Compound & Symmetry & Case & Functional & Result \\
\hline
GeSi$_{5}$ & Amm2 & - & HSE & calculated lowest direct bandgap 1.154 eV \\
orthorhombic NiSiTi & - & +1.5% biaxial strain in the (100) plane & GGA-PBE & distance from Ni to its farthest first-shell neighbor 2.896 Å; ε$_{zz}$ (z normal to the (100) plane) -1.109 % \\